{"formula": "a-Hf₀.₈Sc₀.₂O₁.₉/InGaSb₂ heterojunction", "xc": "r2SCAN with hybrid band edges", "remark": "a learned potential made the glass; this method failed its lab check", "conduction band discontinuity (Hf₀.₈Sc₀.₂O₁.₉ relative to InGaSb₂) [eV]": 2.948, "valence band discontinuity (hole barrier) [eV]": 3.164}
{"formula": "Co(0001) on ZnF2(100) (rutile structure)", "xc": "r2SCAN+rVV10 with HSE06 band edges", "remark": "the interface didn't stay intact", "n-type SBH [eV]": 2.01}
{"formula": "P-6m2 MoP(10-10) on I41/amd GdVO4(110)", "xc": "r2SCAN+rVV10 with HSE06 band edges", "remark": "this method failed a lab check: a barrier's change between two metals on one substrate; 4f levels left out", "n-type SBH [eV]": 0.49, "p-type SBH [eV]": 3.97}
{"formula": "Nb₄N₅ on Ga₂AsSb (001)", "xc": "r2SCAN with HSE06 band edges", "remark": "this method failed its lab check", "n-type SBH [eV]": 0.19, "p-type SBH [eV]": 0.22}
{"formula": "TaS₂/1L-MoS₂ junction", "xc": "r2SCAN+rVV10 with HSE06 band edges", "remark": "this method failed a lab check: a barrier's change between two contacts, against spectra", "n-type SBH [eV]": 1.716, "p-type SBH [eV]": 0.362}
{"formula": "TbTe (100) deposited on InGaP₂ (100) [zincblende (110)]", "xc": "r2SCAN+rVV10 with HSE06 band edges", "remark": "this method failed a lab check: a barrier's change between two metals on one substrate; 4f levels left out", "n-type SBH [eV]": 0.53, "p-type SBH [eV]": 1.25}
{"formula": "substitutional In on the Si site at the WSi₂(110)/Si(001) interface", "case": "at a coverage of 1.12 × 10¹⁴ atoms cm⁻²", "xc": "hybrid DFT (HSE06)", "remark": "an idealized interface; the same calculation in r2SCAN failed its lab check", "electron Schottky barrier height [eV]": 0.73, "Schottky barrier height to p-type material, φ_Bp [eV]": 0.42}
{"formula": "ScPt (110) deposited on GeSe (100)", "xc": "r2SCAN+rVV10 with HSE06 band edges", "remark": "this method failed a lab check: a barrier's change between two metals on one substrate", "n-type SBH [eV]": 0.63, "p-type SBH [eV]": 0.70}